First-principles data

[HSE06] diamond (C), Li(C) defect, charge -2, spin 1/2, about C3v symmetry, nucleus: C with 3 C at 1.47 to 1.50 Å and 1 Li at 1.70 Å, 2.8 Å from the atom with the most spin, mean of 3 alike: principal ¹³C hyperfine value (smallest in size) = 11.5 MHz, principal ¹³C hyperfine value (middle in size) = 11.5 MHz, principal ¹³C hyperfine value (largest in size) = 39.5 MHz, core-polarization part of the isotropic ¹³C hyperfine coupling = -10.2 MHz